## amorphous form of In2O3, In atom (bonded to 5 O; 3.69 Å from the defect) at interstitial H (charge -1; as H on metal; nearest metals In at 1.8 Å, In at 2.0 Å, In at 2.2 Å, In at 3.0 Å and In at 3.4 Å)
r²SCAN results
remark: not checked against measurements; a learned potential made the glass; usually not the lowest form at this charge; includes a lasting rearrangement of the glass; without the cell's charged background, about 0.2 eV higher per unit of positive charge; with the core hole its sign may differ
initial-state In 1s binding-energy shift (relative to its element's mean in the defect-free film): -0.04 eV
initial-state In 1s binding-energy shift (relative to the same atom without the defect): 0.06 eV

## amorphous SiO2 with 4.1 OH per nm², reaction OH* + nPrCOOH → C4H7O2* + H2O (nPrCOOH = butanoic acid), 1.45 nm² cell
r²SCAN+rVV10 results
remark: one patch of a glass that a learned potential made; the slab has a lower form
length of the new Si-O bond in the product: 1.65 Å

## hydroxylated monoclinic ZrO2(-111), with 4.5 bridging OH per nm², reaction [C4H10O3P]H* + Ru(EtCp)2 → [C4H10O3P]Ru(EtCp)* + EtCpH (Ru(EtCp)2 = bis(ethylcyclopentadienyl)ruthenium) at a full inhibitor layer of butylphosphonic acid (bound by BuPO3H2 + OH* → PC4H10O3* + H2O; 4.5 per nm²), less one molecule per cell,, 1.33 nm² cell, gas at 10 Pa
transition-state theory on r²SCAN+rVV10 results
remark: not checked against measurements; from a constrained structure, not a true saddle; the reference layer relaxed to a lower form; with estimated vibrations
log10 of the net rate per site in s⁻¹, ignoring competing reactions (150 °C): -26.0
log10 of the net rate per site in s⁻¹, ignoring competing reactions (250 °C): -21.4
log10 of the net rate per site in s⁻¹, ignoring competing reactions (350 °C): -18.2

## hcp Ru(0001) / W-terminated W5Si3-type W5Si3(110) junction, listed from the bottom up, matched at 16:3 surface cells, strained by up to 0.9%, each crystal's close-packed rows turned from the last one's by 9°
r²SCAN results
remark: an idealized interface; a lower structure may exist
net Bader charge per area of the lower Ru: -5.9 e/nm²
net Bader charge per area of the upper W5Si3: 5.9 e/nm²

## reaction Pt(CH3)2(cod)(g) + SiCl4(g) → PtSi(s) + 2 CH2CHCCH(g) + 2 CH3(g) + 4 HCl(g), cod: 1,5-cyclooctadiene
optB88-vdW//rev-vdW-DF2 results
remark: this method missed its lab check, putting depositions too far uphill
electronic reaction energy: 10.45 eV
reaction free energy with each gas at 1 bar (200 °C): 4.73 eV
reaction free energy with each gas at 1 bar (300 °C): 3.72 eV
reaction free energy with each gas at 1 bar (400 °C): 2.70 eV

## reaction Cu(cod)* + O* → Cu* + cyclo[CH(O)CH2CH2CHCHCH2CH2CH]* on Cu(111), cod: 1,5-cyclooctadiene
RPBE//rev-vdW-DF2 results
remark: the saddle is only one stage's, and another may be higher; the barrier may be too low, as DFT didn't follow the whole path; DFT didn't follow the whole path
activation barrier from the separately adsorbed reactants: 1.65 eV

## 4H-SiC (space group P63mc), Mn on Si's site, 4H polytype, quasi-cubic (k) Si site, charge +1, 2 unpaired electrons, no free-carrier scattering, 1e20 defects/cm³, averaged over directions
PBEsol (partly with r²SCAN force constants) + T-matrix and Boltzmann transport results
remark: the same calculation in r2SCAN missed its lab check on dopants that give free carriers; the defect's scattering is probably a little low; leaves out scattering by the defect's spin or reorientation; from a small supercell, whose images affect the defect strongly
reduction of the lattice thermal conductivity at 300 K: 47 %
added thermal resistivity at 300 K: 2.1 m K/kW

## β-Ga2O3 (C2/m) with Ge on 1.67% of the Ga sites (6.3×10²⁰ cm⁻³), periodic array of neutral dopants, site beside 4 O, at the undoped r2SCAN lattice, site symmetry m, no spin-orbit coupling
r²SCAN results
remark: the same calculation in HSE06 missed its lab check; another form is close in energy, and other methods may prefer it
calculated change in the band gap on doping (between the host-like band edges): -0.049 eV

## InGaZnO4 in a low-density amorphous state at 4.75 g/cm³, O atom (bonded to 4 Zn; 2.94 Å from the defect) at an O vacancy (charge +2; the missing O was bonded to 1 In, 1 Ga and 1 Zn; nearest metals Zn at 2.0 Å, In at 2.3 Å, Ga at 2.9 Å, Zn at 3.2 Å and Ga at 3.3 Å)
HSE06 on r²SCAN geometries results
remark: such values missed their lab check; a learned potential made the glass
quadrupole coupling C_Q of ¹⁷O: 2.73 MHz

## amorphous In-Zn mixed oxide with a molar In-to-Zn ratio of 1:1, O atom (bonded to 3 In at 2.06 to 2.14 Å), defect-free, quenched sample 2
r²SCAN with semicore states results
remark: such values missed their lab check; a learned potential made the glass
quadrupole coupling C_Q of ¹⁷O: 4.86 MHz

## Si2ON2 (space group Cmc21), Pd on Si's site
r²SCAN with HSE06 band edges results
remark: less sure for a partly filled d or f shell; the host's gap may be too narrow
transition level above valence band (+1/0): 1.08 eV
transition level below conduction band (+1/0): 5.54 eV
transition level above valence band (0/-1): 2.12 eV
transition level below conduction band (0/-1): 4.50 eV
transition level above valence band (-1/-2): 3.85 eV
transition level below conduction band (-1/-2): 2.76 eV

## reaction MgBr(OH)(g) → Mg(OH)(g) + Br(g)
ωB97M-V//ωB97X-D3(BJ) results
remark: not checked against measurements
bond dissociation energy at 0 K: 4.19 eV

## YPd2Al (space group P63/mmc), r2SCAN structure
GGA-PBEsol results
product ρλ of resistivity and mean free path (constant mean free path, along a): 10.5 ×10⁻¹⁶ Ω m²
product ρλ of resistivity and mean free path (constant mean free path, along c): 15.5 ×10⁻¹⁶ Ω m²
product ρλ of resistivity and mean free path (constant mean free path, from the conductivity's mean over directions): 11.8 ×10⁻¹⁶ Ω m²

## regular Si-O bond near the interface of HfO2/SiO2 on Si0.75Ge0.25(001) strained to Si, 0.5 Å into the amorphous SiO2 from interface 1, the upper (001) face of Si0.75Ge0.25 against SiO2, total charge 0, reaction: Si-O + HF → Si-F + H-O
RPBE results
remark: one path at one site in one model; not checked against measurements
forward barrier: 1.00 eV
reverse barrier: 0.41 eV
reaction energy (final less initial state): 0.58 eV

## free-standing (100) film of 5 cation layers cut from body-centred tetragonal (P42/mnm) AlN, indexed on a 5.3 × 5.3 × 3.1 Å cell, bare
r²SCAN on r²SCAN+rVV10 geometries results
remark: not checked against measurements
surface energy (mean of both faces): 1.76 J/m²
energy relative to the bulk wurtzite (P63mc) phase: 422.2 meV per cation
energy of the crystal that it was cut from relative to the bulk wurtzite (P63mc) phase: 63.7 meV per cation
magnitude of the difference between its faces' vacuum levels: 0.00 eV

## the reaction CH2CH* → C2H2* + H* on Ni-terminated δ-Ni2Si(100) (axes b < a < c)
harmonic transition-state theory on r²SCAN+rVV10//rev-vdW-DF2 results
remark: the same calculation in rev-vdW-DF2 missed its lab check on barriers
log10 of the forward rate constant in s⁻¹ (200 °C): 3.7
log10 of the forward rate constant in s⁻¹ (300 °C): 5.3
log10 of the forward rate constant in s⁻¹ (400 °C): 6.5
log10 of the backward rate constant in s⁻¹ (300 °C, per site at unit coverages): 7.2